DFT results

chromium gallium carbide (Cr2GaC) in P6_3/mmc
functional: G₀W₀@r2SCAN
G0W0 electron lifetime at 2 eV: 4.9 fs
electron IMFP at 2 eV (G0W0): 0.91 nm
electron IMFP at 5 eV (G0W0): 0.5 nm
hot-hole lifetime at 2 eV (G0W0): 4.4 fs
hot-hole inelastic mean free path λh at 2 eV from one-shot GW: 1.0 nm

Sr2Sc2Sn2O in I4/mmm
functional: r²SCAN
rigidity modulus: 40 GPa
elastic modulus: 97 GPa

NiMnP2O7 in C2
functional: r2SCAN+U
highest magnetic moment on any atom: 4.24 μ_B
saturation magnetisation μ_0M_s: 0.00 T
energy change from FM to the most stable non-FM ordering: -3 meV per magnetic atom

K2MoO4 in C2/m, (11-1) surface
functional: r²SCAN
surface energy per unit area: 0.28 J/m²

Sn4SbTe3 in I4/mmm
functional: r2SCAN+rVV10
density: 6.64 g/cm³
decomposition energy ΔEd (compound minus competing phases): 22 meV atom⁻¹
cohesive energy (E_coh): 3.22 eV per atom
N(EF): 0.41 per eV per atom

yttrium tin nitride (Y4SnN3) in P6_3/mmc, (21-30) face
functional: r²SCAN
remark: perhaps lowered by a distortion
surface energy per unit area: 1.42 J/m²

hafnium selenide (HfSe5) in Cmcm
functional: r2SCAN+rVV10
rigidity modulus: 15 GPa
elastic modulus: 40 GPa

In3VO6 in Ia-3, double counting: following, bands: r2scan, kelvin: 600, wavelength: 633
functional: r2SCAN+DMFT at 600 K with no U on the anions
remark: as a metal, which may be false
Eg (paramagnetic, DMFT optics): 0.0 eV
DMFT reflectance at 633 nm: 16 %
optical absorption coefficient α at λ = 633 nm (DMFT): 2.4 per μm
DMFT optical spectral weight below 0.5 eV relative to band theory: 3 %
solar absorptance αs of the smooth metallic surface (DMFT): 84 %
DMFT-calculated visible light transmission (VLT) through a 10 nm metal layer: 88 %

cubic CdTe in F-43m
functional: HSEsol
net magnetization: 0.00 μB/atom

silver manganese oxide (AgMnO2) in C2/m
functional: r2SCAN+U
K0: 122 GPa

FeIr4Al5 intermetallic in P4/mmm
functional: Meep, on r2SCAN
wire grid polarizer contrast ratio at 193 nm: 37.6 dB
pass-axis transmittance of the wire grid at 193 nm: 26 %

C54 TiSi2 in Fddd
functional: GGA-PBEsol
density: 4.18 g/cm³
decomposition energy ΔEd (compound minus competing phases): -102 meV atom⁻¹
N(EF): 0.37 per eV per atom
expt.: density 3.9 g/cm³ (orthorhombic)